Simulation summary

Crystal & Symmetry & Method & Atomic volume [A^3/atom] \\
\hline
W$_{4}$TeS$_{7}$ & Pm, #6 & r2SCAN+D3(BJ) & 19 \\
MoZr$_{5}$ & P$\bar{1}$, #2 & GGA-PBEsol & 21 \\
Ag$_{5}$ZrMg$_{4}$ & P4/mmm, #123 & r²SCAN & 18 \\
WRb$_{2}$ClI$_{3}$Br$_{2}$ & Cm, #8 & r²SCAN & 37 \\
GaIn$_{5}$NP$_{4}$As & R3, #146 & GGA-PBEsol & 23 \\
chalcopyrite SnZnN$_{2}$ & I$\bar{4}$2d, #122 & GGA-PBEsol & 13 \\
CaBaS$_{2}$ & P6$_{3}$/mmc, #194 & GGA-PBEsol & 26 \\
K$_{4}$Cs$_{4}$Te$_{3}$Se & I4mm, #107 & PET-OMat-S (machine-learned potential) & 47 \\
TiTaCr & Imma & HSE & 15 \\
AgZn2GaTe4 & Pm & HSE & 30 \\
V6FeIr & Pm-3 & r²SCAN & 13 \\
InSiS$_{3}$ & P$\bar{3}$1m, #162 & HSE06+D3 & 22 \\